When in-plane diffusion of Cu in the Σ = 7 (321)[-111] symmetric tilt grain boundary of Au (fcc) is calculated with r2SCAN meta-GGA (remark: this method missed its lab check; may depend on the cell's width), the activation energy difference relative to bulk diffusion, along the easiest direction is -0.17 eV and the segregation-corrected activation energy difference, Qgb + E_seg − Q_bulk (easiest direction) is -0.27 eV.